{"formula": "BiRhO3", "sg": "Cmcm", "case": "temperature: 300", "xc": "Boltzmann equation in PET-MAD (on a structure that the potential relaxed and DFT didn't)", "mean lattice thermal conductivity at 300 K by the Boltzmann equation in a learned potential [W/(m K)]": 15.70, "lattice thermal conductivity in its best direction at 300 K by the Boltzmann equation in a learned potential [W/(m K)]": 27.40, "lattice thermal conductivity in its worst direction at 300 K by the Boltzmann equation in a learned potential [W/(m K)]": 6.50, "ratio of the best direction's lattice thermal conductivity to the worst's at 300 K by the Boltzmann equation in a learned potential": 4.24, "mean lattice thermal conductivity with one isotope of each element at 300 K by the Boltzmann equation in a learned potential [W/(m K)]": 15.70, "mean width of the phonons, as a share of their frequency, at 300 K by the Boltzmann equation in a learned potential [%]": 1.2}